We ran r2SCAN on the (031) face of orthorhombic Ti3Rh5 (Pbam) and found that its specific surface energy is 2.38 J m⁻².
We ran r2SCAN on an isolated Cr solute atom in orthorhombic Ta3W (Immm) and found that its solution energy of Cr relative to its pure element is 0.47 eV, its chromium solution energy E_sol at saturation is 0.47 eV and its relaxation volume of the Cr solute is -3.8 Å³.